First-principles data

Within AM05, Ge2SnTiO6 [P4/mmm] is found to have a theoretical min. direct gap of 1.869 eV.